Calculated properties

According to DFT-r2SCAN, the magnesium hydride MgH2 [#205] has a theoretical bandgap of 3.22 eV.